Computed values

| formula | symmetry | theory | result |
|---|---|---|---|
| Rb2SeOF4 | Cmcm | r2SCAN meta-GGA | Rb 4p orbital occupancy per atom 6.0; occupied Rb 4p band center relative to the valence band maximum -7.81 eV; Se 4p orbital occupancy per atom 2.0; occupied Se 4p band center relative to the valence band maximum -4.52 eV; O 2p orbital occupancy per atom 4.8; occupied O 2p band center relative to the valence band maximum -1.46 eV |
| RaSi6N8 | Imm2 | r2SCAN meta-GGA | theoretical band gap 3.83 eV |